DFT results

According to r2SCAN on HSE06 geometries, Zn on Ga's site next to a vacancy of N in wurtzite GaN in P63mc (charge +1, spin 1/2, about Cs symmetry, nucleus: Ga with 4 N at 1.93 to 2.00 Å, 5.28 Å from the atom with the most spin, mean of 2 alike) (remark: this charge is never the stable one) has a ⁶⁹Ga nuclear quadrupole coupling eQV_zz/h of 15.6 MHz and a net unpaired spin inside the atomic Voronoi polyhedron of 0.004 electrons. At the PBEsol on HSE06 geometries level, the Be–C complex (Be(Ga)–C(O)) in beta-gallium oxide in C2/m, monoclinic (charge 0, spin 1/2, on the Ga site with 4 O at a mean 1.84 Å and the O site with 3 Ga at a mean 1.87 Å, about C1 symmetry, nucleus: Ga with 3 O at 1.83 to 1.89 Å and 1 C at 1.96 Å, 1.96 Å from the atom with the most spin) (remark: this charge is never the stable one) shows a ⁶⁹Ga nuclear quadrupole coupling eQV_zz/h of -37.8 MHz and a net unpaired spin inside the atomic Voronoi polyhedron of 0.019 electrons.